HgSTe4Zn4 (11-20) surface (R3m), 6.4 Å film / HSE / ionization energy 5.81 eV